| formula | symmetry | case | method | E_vac − E_F [eV] |
|---|---|---|---|---|
| AuZr₂C(001) slab | Cmcm, orthorhombic | film thickness 7.0 Å | r2SCAN+SOC | 3.87 |
| LaAgAsF | - | (100) film, about 8 Å thick (on the ordered crystal's own axes), with Br for the outermost F | MS0 | 4.20 |